Computed values

[r2SCAN] Bi₂S₃, 2D sheet, +2% biaxial strain in its plane: conduction-band effective mass = 0.16 m0
[PBEsol] tetragonal Pb₂ZrSnO₆ (I4/m): conduction-band effective mass = 0.30 m0